Calculated properties

| Formula | Space group | System | Method | Remark | Result |
|---|---|---|---|---|---|
| Sc₂MnRu₂Sn | #164 | - | HSE | - | net moment 0.5 μB/atom |
| CaMg5Se6 | C2/m | +1% biaxial strain in the (100) plane | r²SCAN | - | theoretical band gap 2.7 eV |
| cesium hexafluoroosmate(V) (CsOsF₆) | #148 | - | DFT-LDA | - | volume 15 Å³/atom |
| WCuIrRh | #22 | - | r²SCAN | - | volume 14 Å³/atom |
| γ-InSe | R3m | -3% uniaxial strain along [1-100] | r²SCAN+D3(BJ) | - | volume 29 Å³/atom |
| CaNi₂Ga | #166 | - | r²SCAN | - | volume 18 Å³/atom |
| PdPt₇Si₄ | #121 | - | HSE12 | - | volume 15 Å³/atom |
| Mg4ZnCdS6 | C2/m | at 5 GPa | DD-RSH-CAM | - | theoretical band gap 3.3 eV |
| TiRh₄Zn₂Ga | #123 | - | r²SCAN | - | resistivity from phonons at 300 K (in the basal plane) 8.049 μΩ cm; resistivity from phonons at 300 K (along c) 6.713 μΩ cm; electron-phonon coupling constant λ 0.094; electrons' mean free path at 300 K 31.83 nm |
| Hg2SnSiP4 | I-4 | - | r²SCANh | - | theoretical band gap 1.3 eV |
| CsKBi2O4 | C2 | - | r²SCAN | - | energy of formation -1.4 eV/atom |
| HfTaC₂ | #59 | - | PET-OMAD-S (machine-learned potential) | - | volume 12 Å³/atom |
| ZrAu₄Ag | #12 | - | AM05 | - | volume 18 Å³/atom |
| LuPd2Ag | P4/mmm | - | r²SCAN | without LO-TO splitting | top optical phonon 173 cm-1 |
| Sn₂SiS₂Se₄ | #156 | at 3 GPa | optB88-vdW | - | theoretical smallest direct gap 0.651 eV |
| SrCuGe₃ | #107 | - | GGA-PBEsol | - | density of states within about 0.2 eV of the Fermi level 0.236 states/eV per atom |
| LaInAlSn | #47 | - | GGA-PBEsol | - | shear modulus (Hill average) 33.03 GPa; Young's modulus (Hill average) 84.47 GPa; Drude plasma energy (mean over directions) 6.474 eV; resistivity times mean free path, ρλ (mean over directions) 10.68 10⁻¹⁶ Ω m²; Poisson's ratio (Hill average) 0.279; longitudinal speed of sound in a polycrystal 4.003 km/s |
| SrCaAuSb | #216 | -0.75% [100] uniaxial strain | r²SCAN | - | lowest optical phonon at the zone centre (negative if imaginary) 43.03 cm⁻¹ |
| Zn₂STe | #156 | +1.5% [0001] uniaxial strain | GLLB-SC | - | theoretical smallest direct gap 0.729 eV |
| Mo2Si | P-3m1 | - | MS2 | - | energy of formation 0.0 eV/atom |
| Ba₃SrLi₃AgAs₄ | #8 | - | GGA-PBEsol | - | mean distance from Ba to its 12 nearest neighbours 3.409 Å; mean distance from Sr to its 12 nearest neighbours 3.337 Å |
| Sc₂TeSe₃ | #1 | - | SOGGA | without LO-TO splitting | top optical phonon 284 cm-1 |
| AgInAt4 | I-4 | -0.8% biaxial strain in the (001) plane | PET-MAD-S 1.6 (machine-learned potential) | - | volume 42 Å³/atom |
| LaNiSb₂ | #129 | under biaxial strain of +1% in the (110) plane | r²SCAN+SOC | - | volume 25 Å³/atom |